DFT results

Compound; Space group; Case; Functional; Remark; me* [m_e]
YInAl4N6; Cm; -; TPSS; -; 0.28
SnPb2Mg3Se6; C2/m; -; PBEsol; doubtful; 0.25
InTe (indium monotelluride); R3m; two-dimensional (2D) nanosheet, 2-layer; vdW-DF-cx; -; 0.12
Sn4Si3GeO16; Imm2; -; LDA; -; 0.23
SnGeSe2; Pmc21; -; LDA; -; 0.24
W2Se3Te; P21/m; -; optB86b-vdW; -; 0.55
RbAlHf2O6; P4/mmm; -; LDA; -; 0.48
Ag3NbO4; C2/c; -; PW91; -; 2.93
ZnSnPAs; Cc; -; PBE; doubtful: the gap is so narrow that the bands may be inverted; 0.02
WSSe; P-3m1; two-dimensional (2D) nanosheet, 3-layer; rev-vdW-DF2; -; 0.58
Tl3AsSe2S; Cm; -; PBE; -; 0.36
ZrNCl (zirconium nitride chloride); R-3m; -; r²SCAN; -; 0.81
HfTiZr2O8; P-1; -; PBEsol; doubtful; 1.02
ordered CrCl1.5Br1.5; -; two-dimensional (2D) nanosheet; LDA; doubtful; 2.87
YSc2In2N5; Imm2; -; PBE; doubtful; 0.89
MoW2O9; Cmmm; -; r²SCAN; doubtful; 0.26
BiSbSe2Te; P2/m; two-dimensional (2D) nanosheet, thickness 1 layer; LDA; -; 0.10
Y3Ga4AlN8; C222; -; PBEsol; -; 0.24
CsScMoWO8; P3m1; -; RPBE; -; 1.34
V4MoWO16; C2; -; LAK; -; 1.02
AlCl3; C2/m; -; PBE+D3(BJ); -; 1.05
ordered In0.375Ga0.625Se; -; two-dimensional (2D) nanosheet; r²SCAN+D4; -; 0.20
YInSc2Al2N6; C2; -; rev-vdW-DF2; doubtful; 0.52
HfSSe; C2/m; sheet, 1 layer; rev-vdW-DF2; -; 0.34
In4Te2SeS; Pm; -; PBE+D3(BJ); -; 0.08
BNbS4; I41/amd; -; PBEsol; doubtful; 0.82
PbHgTe2; R3m; two-dimensional (2D) nanosheet, 2-layer; PW91; -; 0.07
SnWO5; Pm; -; PBEsol; -; 0.80
ZrTiP2Cl2; Pm; -; LDA; -; 1.63
In3Ga3Se5Te; Cm; two-dimensional (2D) nanosheet, 2-layer; r²SCAN+D3(BJ); -; 0.18
Cd4Mg3ZnTe8; I-4m2; -; PBE+rVV10L; -; 0.11
Bi2Sb4Se6Te3; C2/m; -; r²SCAN+D3(BJ); -; 0.14